{"compound": "caesium bromide", "space_group": "P6_3/mmc", "method": "r2SCAN meta-GGA", "static ε_r": 5.3, "measured": "CsBr (Pm-3m): static permittivity = 6.5 (298 K, at 2 MHz)"}